Calculated properties

With DFT-r2SCAN, we obtain for Sr3Ti2RuO9 [P-3m1, No. 164] (remark: has imaginary modes; may be too low, without LO-TO splitting) a maximum phonon wavenumber of 822 cm⁻¹.
Calculations on TbBi2O4Cl [P4/mmm, No. 123] with DFT-r2SCAN yield a maximum phonon wavenumber of 588 cm⁻¹, an average phonon wavenumber of 259 cm⁻¹, a ΘD from the first moment of the phonon DOS of 496 K, a maximum phonon gap of 0 cm⁻¹, a zero-point vibrational energy of 48.1 meV atom⁻¹ and an isochoric specific heat capacity (298 K) of 0.251 J/(g K).
Calculations on RbBa2Bi3O9 [P-3m1, No. 164] with DFT-r2SCAN (remark: has imaginary modes; may be too low, without LO-TO splitting) yield a maximum phonon wavenumber of 508 cm⁻¹.
Calculations on SrGe4O9 [P321] with DFT-r2SCAN yield a maximum phonon wavenumber of 927 cm⁻¹, a highest LO phonon frequency at Γ of 920 cm⁻¹, an average phonon wavenumber of 409 cm⁻¹, a ΘD from the first moment of the phonon DOS of 784 K, a maximum phonon gap of 45 cm⁻¹ and a zero-point vibrational energy of 76.0 meV atom⁻¹.
Calculations on ScNi2 [Fd-3m] with DFT-r2SCAN yield a maximum phonon wavenumber of 331 cm⁻¹, an average phonon wavenumber of 191 cm⁻¹, a ΘD from the first moment of the phonon DOS of 367 K, a maximum phonon gap of 0 cm⁻¹, a zero-point vibrational energy of 35.5 meV atom⁻¹ and an isochoric specific heat capacity (298 K) of 0.427 J/(g K).
With DFT-r2SCAN, we obtain for Cu(BF4)F [C2/c, No. 15] a maximum phonon wavenumber of 1183 cm⁻¹, a highest LO phonon frequency at Γ of 1183 cm⁻¹, an average phonon wavenumber of 406 cm⁻¹, a ΘD from the first moment of the phonon DOS of 779 K, a maximum phonon gap of 181 cm⁻¹ and a zero-point vibrational energy of 75.5 meV atom⁻¹.
Calculations on hexagonal FeInO3 with r²SCAN+U yield a maximum phonon wavenumber of 664 cm⁻¹, an average phonon wavenumber of 346 cm⁻¹, a ΘD from the first moment of the phonon DOS of 665 K, a maximum phonon gap of 0 cm⁻¹, a zero-point vibrational energy of 64.4 meV atom⁻¹ and an isochoric specific heat capacity (298 K) of 0.444 J/(g K).
Calculations on RhSbO4 [I41md] with DFT-r2SCAN yield a maximum phonon wavenumber of 776 cm⁻¹, an average phonon wavenumber of 409 cm⁻¹, a ΘD from the first moment of the phonon DOS of 785 K, a maximum phonon gap of 166 cm⁻¹, a zero-point vibrational energy of 76.1 meV atom⁻¹ and an isochoric specific heat capacity (298 K) of 0.370 J/(g K).